Calculated properties

According to r2SCAN with HSE06 band edges, ruthenium in an interstitial position in GaAl₃P₄ (No. 215) (an ordered alloy) (remark: a lower state may be missing; less sure for a partly filled d or f shell) has a (+/2+) thermodynamic transition level above the valence band edge of 0.81 eV, a (+/2+) thermodynamic transition level below the conduction band edge of 1.50 eV, a (0/+) thermodynamic transition level above the valence band edge of 1.31 eV and a (0/+) thermodynamic transition level below the conduction band edge of 1.00 eV.